DFT results

HfTi2N (Cmmm) by r2SCAN → density of states N(E) averaged over approximately EF ± 0.2 eV 0.411 states/eV per atom, mean Fermi speed 3.756 10⁵ m/s
UAs2(100) surface (P4/nmm), 9.8 Å film by BEEF-vdW → density of states N(E) averaged over approximately EF ± 0.2 eV 1.482 states/eV per atom, spin polarization ratio near the Fermi energy 81.47 %, maximum site-projected spin moment 2.159 Bohr magnetons
W7Cr6(10-11) surface (R-3m), 4.1 Å film by PBEsol → density of states N(E) averaged over approximately EF ± 0.2 eV 1.260 states/eV per atom, spin polarization ratio near the Fermi energy 19.10 %, maximum site-projected spin moment 1.985 Bohr magnetons
Pd7Cu4In(001) surface (P-1), 13.2 Å film by WC → density of states N(E) averaged over approximately EF ± 0.2 eV 0.458 states/eV per atom
HfIrCoIn (F-43m) by HSEsol → density of states N(E) averaged over approximately EF ± 0.2 eV 0.260 states/eV per atom, spin polarization ratio near the Fermi energy 80.43 %, maximum site-projected spin moment 1.596 Bohr magnetons
Ba3Ag2Sn2, (001) film, about 8 Å thick (on the ordered crystal's own axes), with Si for the outermost Sn by r2SCAN → density of states N(E) averaged over approximately EF ± 0.2 eV 0.616 states/eV per atom
TiFeIrGa(110) surface (F-43m), 4.2 Å film by PBEsol → density of states N(E) averaged over approximately EF ± 0.2 eV 0.971 states/eV per atom, spin polarization ratio near the Fermi energy -54.86 %, maximum site-projected spin moment 1.654 Bohr magnetons
MgAgZn2 (I-4m2) by r2SCAN → density of states N(E) averaged over approximately EF ± 0.2 eV 0.229 states/eV per atom, mean Fermi speed 11.63 10⁵ m/s
Pd7Ag2, slab model of the (10-11) surface, about 11 Å thick ({311} on the underlying cubic axes), with Au for the outermost Ag by HSE06 → density of states N(E) averaged over approximately EF ± 0.2 eV 0.865 states/eV per atom
Ti2Ni3Si4(11-20) surface (P-3m1), 7.6 Å film by MVS → density of states N(E) averaged over approximately EF ± 0.2 eV 0.486 states/eV per atom
SrAu6Si (R-3m) by HSEsol → density of states N(E) averaged over approximately EF ± 0.2 eV 0.295 states/eV per atom
LaPd4Sn2(100) surface (P42/mnm), 8.0 Å film by HSE06 → density of states N(E) averaged over approximately EF ± 0.2 eV 0.370 states/eV per atom